Calculated properties

cubic Zn$_2$CuRu (Fm-3m, no. 225) was studied in r²SCAN, where its plasma frequency equals 5.13 eV, its rms Fermi velocity equals 7.20 ×10⁵ m/s and its resistivity times mean free path equals 13.6 ×10⁻¹⁶ Ω m².
Within r²SCAN, monoclinic PdCuSe (C2/m, no. 12) is found to have a plasma frequency of 3.84 eV, a rms Fermi velocity of 4.38 ×10⁵ m/s, a resistivity times mean free path of 15.2 ×10⁻¹⁶ Ω m², a lowest plasma frequency of 3.11 eV, a highest plasma frequency of 4.37 eV and a resistivity times mean free path along best axis of 11.9 ×10⁻¹⁶ Ω m².
tetragonal RhPt$_2$Sb (P4/mmm, no. 123) was studied in r²SCAN, where its plasma frequency equals 2.84 eV, its rms Fermi velocity equals 3.18 ×10⁵ m/s, its resistivity times mean free path equals 20.4 ×10⁻¹⁶ Ω m², its lowest plasma frequency equals 2.83 eV, its highest plasma frequency equals 2.84 eV and its resistivity times mean free path along best axis equals 19.5 ×10⁻¹⁶ Ω m².
Within r²SCAN, monoclinic Zr$_2$CrSe$_4$ (C2/m, no. 12) is found to have a plasma frequency of 2.30 eV, a rms Fermi velocity of 3.60 ×10⁵ m/s, a resistivity times mean free path of 36.6 ×10⁻¹⁶ Ω m², a lowest plasma frequency of 1.33 eV, a highest plasma frequency of 2.78 eV and a resistivity times mean free path along best axis of 27.6 ×10⁻¹⁶ Ω m².